Computed values

Within DFT-PBEsol, monoclinic Ba₂Sc₂CuAgSe₆ in Pm is found to have an excess enthalpy over a mechanical mixture of P21/m BaScCuSe₃ and P21/m BaScAgSe₃ of 8.666 meV/atom and a m_h* (harmonic average over directions) of 0.484 mₑ.